According to scalar-relativistic PBE0, an isolated pair of neutral Ca and Xe atoms (lowest electronic state found, spin-unrestricted) (remark: unlike r2SCAN's) has a number of excess majority-spin electrons at a distance of 1.2 Å of 2 and a number of excess majority-spin electrons at a distance of 1.3 Å of 2.
At the scalar-relativistic r2SCAN level, the He–Cr pair (neutral atoms, isolated) (spin treatment: unrestricted, state: lowest found) shows a number of excess majority-spin electrons at a distance of 0.05 Å of 4, a number of excess majority-spin electrons at a distance of 0.07 Å of 4, a number of excess majority-spin electrons at a distance of 0.1 Å of 4, a number of excess majority-spin electrons at a distance of 0.125 Å of 4, a number of excess majority-spin electrons at a distance of 0.15 Å of 4 and a number of excess majority-spin electrons at a distance of 0.2 Å of 2.